DFT results

In2Pd3S2 [R-3m, #166]
functional: r2SCAN
interband ε_2 averaged over 800–2500 nm: 30

TaCu2Ge [P4/mmm, #123]
functional: r2SCAN
interband ε_2 averaged over 800–2500 nm: 16

Mg3Pd5 [Pbam]
functional: r2SCAN
interband ε_2 averaged over 800–2500 nm: 36

Pd5Mg2Sc [I4/mmm, #139]
functional: r2SCAN
interband ε_2 averaged over 800–2500 nm: 33

InAuNi2 [I-4m2, #119]
functional: r2SCAN
interband ε_2 averaged over 800–2500 nm: 37

Y2SiB3 [Fmmm, #69]
functional: r2SCAN
interband ε_2 averaged over 800–2500 nm: 8.0

Y10C3Bi4 [I4/mmm, #139]
functional: r²SCAN+rVV10
interband ε_2 averaged over 800–2500 nm: 22

Y2Ni5Si4 [Fmmm]
functional: r2SCAN
interband ε_2 averaged over 800–2500 nm: 31

Nb5AlSn2 [I4/mcm]
functional: r2SCAN
interband ε_2 averaged over 800–2500 nm: 41

RhRuHf2 [Pmma, #51]
functional: r2SCAN
interband ε_2 averaged over 800–2500 nm: 26

InRhNi2Sc4 [R-3m, #166]
functional: r2SCAN
interband ε_2 averaged over 800–2500 nm: 46

MnMgSc2C [P4/mmm, #123]
functional: r2SCAN
interband ε_2 averaged over 800–2500 nm: 20

Rh6SrSb4 [P-6m2, #187]
functional: r2SCAN
interband ε_2 averaged over 800–2500 nm: 26

MgNiIr2 [Cm]
functional: r2SCAN
interband ε_2 averaged over 800–2500 nm: 59

Co4NbTi5 [P4/mmm, #123]
functional: r2SCAN
interband ε_2 averaged over 800–2500 nm: 35

hexagonal close-packed Pd
functional: r2SCAN
interband ε_2 averaged over 800–2500 nm: 41

GaFeHf2 [P4/mmm, #123]
functional: r2SCAN
interband ε_2 averaged over 800–2500 nm: 31

Pt3MgBa2Sb4 [P-4m2, #115]
functional: r²SCAN+rVV10
interband ε_2 averaged over 800–2500 nm: 24

TiMn3Ga2C2 [P3m1]
functional: r2SCAN
interband ε_2 averaged over 800–2500 nm: 32

ordered AgTe0.5Se0.25S1.25 [Amm2, #38]
functional: r²SCAN+rVV10
interband ε_2 averaged over 800–2500 nm: 5.4

Ga5InSrBa4 [P-6m2, #187]
functional: r2SCAN
interband ε_2 averaged over 800–2500 nm: 26

Au4PdZr [C2/m, #12]
functional: r2SCAN
interband ε_2 averaged over 800–2500 nm: 37

GaNi2Sc4Ge4 [C2/m, #12]
functional: r2SCAN
interband ε_2 averaged over 800–2500 nm: 29

Sn2CoHf6 [P-62m, #189]
functional: r2SCAN
interband ε_2 averaged over 800–2500 nm: 24

Pt4TiCa2Si3 [P-4m2, #115]
functional: r2SCAN
interband ε_2 averaged over 800–2500 nm: 28

Bi2AgLa [P4/nmm, #129]
functional: r²SCAN+rVV10
interband ε_2 averaged over 800–2500 nm: 13

AcMgHgH [P4/nmm]
functional: r2SCAN
interband ε_2 averaged over 800–2500 nm: 18

IrLi [P-6m2, #187]
functional: r2SCAN
interband ε_2 averaged over 800–2500 nm: 3.7

RhMgLa [Pnma, #62]
functional: r2SCAN
interband ε_2 averaged over 800–2500 nm: 42

Sc4Pt2Al [R-3m]
functional: r2SCAN
interband ε_2 averaged over 800–2500 nm: 31

AlZnBaGe2 [I-4m2, #119]
functional: r2SCAN
interband ε_2 averaged over 800–2500 nm: 15

SnBi2AgSe4 [P2/m, #10]
functional: r²SCAN+rVV10
interband ε_2 averaged over 800–2500 nm: 17